Simulation summary

HSE06 gives BaAu<sub>4</sub>In<sub>6</sub> (P-6m2, hexagonal) (remark: doubtful) a density of states N(E) averaged over approximately E<sub>F</sub> ± 0.4 eV of 0.345 states/eV per atom. vdW-DF3-opt2 predicts that the (100) facet of Ta<sub>3</sub>Al<sub>2</sub> (P4/mbm, tetragonal) (10.4 Å film) has a density of states N(E) averaged over approximately E<sub>F</sub> ± 0.2 eV of 0.732 states/eV per atom. r2SCAN predicts that a neutral O interstitial in Cu4In3AlO8 (C2/m) (32-atom cell, from the pure elements) has a formation energy of -0.78 eV. r2SCAN gives the (100) facet of Gd<sub>2</sub>B<sub>3</sub>C<sub>2</sub> (Cmmm, orthorhombic) (8.5 Å film) a net spin moment of 2.13 μB/atom. r²SCAN+D3(BJ) predicts that N substituting for Se (site 3 of 6) in NbWMoSe6 (Cm) (1 in 18) has an energy of substitution of 1.27 eV. HSE06 predicts that Al<sub>6</sub>PAs<sub>5</sub> (C2, monoclinic) has an electron band mass of 0.30 m_e. MS-PBEl gives Li substituting for Mg (site 1 of 2) in Mg2CoWO6 (R3) (1 in 8) a total magnetization of the cell of 13 μ_B and a max. atomic spin moment m<sub>s</sub> of 2.948 μ_B. HSE06 gives the (11-20) facet of ordered Si<sub>0.5</sub>Sn<sub>0.5</sub> (P6<sub>3</sub>mc, hexagonal) (6.3 Å film, hydrogen-capped) a computed band-gap energy of 2.62 eV. MVS gives sulfur substituting for oxygen (S<sub>O</sub>) (site 3 of 3) in huntite-type LaFe<sub>3</sub>B<sub>4</sub>O<sub>12</sub> (4.17% S) (remark: not the ground state) a total magnetization of the cell of 30 μ_B and a max. atomic spin moment m<sub>s</sub> of 4.219 μ_B. LAK predicts that a neutral Ba-on-Li antisite in NaLiBa2H6 (P4/mmm) (40-atom cell) has a total magnetization of the cell of 1 μ_B and a max. atomic spin moment m<sub>s</sub> of 0.093 μ_B. r2SCAN predicts that the (010) facet of Pd<sub>4</sub>Te (Fdd2, orthorhombic) (13.2 Å film) has a density of states N(E) averaged over approximately E<sub>F</sub> ± 0.2 eV of 0.626 states/eV per atom. r²SCAN+SOC gives the (10-10) surface of Ba2Ag (P-3m1) (8.2 Å film) a density of states N(E) averaged over approximately E<sub>F</sub> ± 0.2 eV of 1.096 states/eV per atom. r2SCAN predicts that Zr<sub>3</sub>VCo<sub>2</sub> (Fmm2, orthorhombic) has a density of states N(E) averaged over approximately E<sub>F</sub> ± 0.4 eV of 1.216 states/eV per atom. MACE-MPA-0 (machine-learned potential) predicts that Ba<sub>3</sub>SrAu<sub>2</sub>O (Immm, orthorhombic) has a mean atomic volume of 33.3 A^3/atom. MACE-MPA-0 (machine-learned potential) gives a neutral In-on-Au antisite in Ni2AuIn (P4/mmm) (32-atom cell, from the pure elements) a formation energy of 0.04 eV. r2SCAN gives antimony substituting for bismuth (Sb<sub>Bi</sub>) in Mg<sub>2</sub>ScBiO<sub>6</sub> (R3, rhombohedral) (1 in 4) a unit-cell parameter a of 5.272 Å, a lattice constant c of 14.19 Å, a ⟨d⟩ from the doped site to its 6 NNs of 2.010 Å and a volume change per atom of -1.176 %. r2SCAN predicts that the neutral silver vacancy (V<sub>Ag</sub>) (site 2 of 3) in Ag<sub>5</sub>Al<sub>3</sub> (C2/m, monoclinic) (24-atom cell) has a density of states N(E) averaged over approximately E<sub>F</sub> ± 0.4 eV of 0.248 states/eV per atom. r²SCAN+rVV10 gives neutral aluminum on the nickel site (Al<sub>Ni</sub>) (13-fold site) in RuPtNi<sub>2</sub>Al<sub>2</sub> (P4mm, tetragonal) (24-atom cell, from the pure elements) a formation energy of -0.51 eV. PBEsol gives the (010) facet of Hf<sub>3</sub>ZrC<sub>2</sub>N<sub>2</sub> (C2/m, monoclinic) (4.9 Å film) a computed band-gap energy of 0.00 eV. rigid-ion Morse (force field) gives Ba5SrTiO8 (Immm) (remark: doubtful: the cell and its end members may not have kept one structure) an alloy formation enthalpy from the Fm-3m parent compounds Sr<sub>6</sub>TiO<sub>8</sub> and Ba<sub>6</sub>TiO<sub>8</sub> of 7.749 meV atom⁻¹. r2SCAN predicts that gold substituting for platinum (Au<sub>Pt</sub>) in L12-ordered CoPt<sub>3</sub> (1 in 24) has a unit-cell parameter a of 3.876 Å, a ⟨d⟩ from the doped site to its 12 NNs of 2.763 Å and a volume change per atom of 0.504 %. PBEsol predicts that the neutral selenium vacancy (V<sub>Se</sub>) (site 1 of 3) in ordered ZnS<sub>0.5</sub>Se<sub>0.5</sub> (Cm, monoclinic) (36-atom cell, from the pure elements) has a formation energy of 3.40 eV. r2SCAN gives ZrTiV2N4 (R3m) a ΔE<sub>f</sub> of -1.49 eV/atom. r2SCAN predicts that Ta<sub>6</sub>FeAlGa (P-6, hexagonal) has a volumetric mass density of 13.80 g cm⁻³, a mean nearest-neighbour distance of 2.612 Å, a unit-cell parameter a of 7.254 Å, a lattice constant c of 3.269 Å, a mean separation ⟨d⟩ between aluminum and its 9 closest neighbors of 2.754 Å and a mean separation ⟨d⟩ between gallium and its 9 closest neighbors of 2.740 Å. GAM gives the (11-20) facet of BeZn<sub>4</sub>S<sub>5</sub> (R3m, rhombohedral) (3.7 Å film) a computed min. direct gap of 3.351 eV. PBEsol predicts that LiPrGe (P-62m, hexagonal) has a computed band-gap energy of 0.00 eV. LDA predicts that a thin (10-11)-oriented layer of Ti<sub>4</sub>Mo<sub>3</sub> (about 11 Å thick ({433} on the underlying cubic axes)) has a work function φ of 2.89 eV. r2SCAN predicts that the (0001) facet of Ti<sub>2</sub>Mo<sub>5</sub> (R-3m, rhombohedral) (19.1 Å film) has a work function φ of 3.95 eV. r2SCAN gives bismuth substituting for hafnium (Bi<sub>Hf</sub>) in rocksalt hafnium carbide (1 in 16) an energy of substitution of 8.38 eV. r2SCAN gives the (10-10) facet of In<sub>2</sub>GaP<sub>2</sub>As (P-3m1, trigonal) (9.9 Å film) a density of states N(E) averaged over approximately E<sub>F</sub> ± 0.2 eV of 0.194 states/eV per atom. PBEsol gives the (10-10) surface of Sc2HfB6 (P6/mmm) (14.1 Å film) a work function φ of 3.70 eV. PBEsol predicts that a (001) film of NaP (about 10 Å thick, with K for the outermost Na) has an ionisation energy of 1.71 eV.